Computed values

CH$_3$CH$_2$CHC on the mixed nickel/silicon-terminated NiSi (111) surface by rev-vdW-DF2 -> shortest C–Si bond length between adsorbate and surface 1.86 Å, shortest C–Ni bond length between adsorbate and surface 2.13 Å, longest C-C bond length in the adsorbate 1.53 Å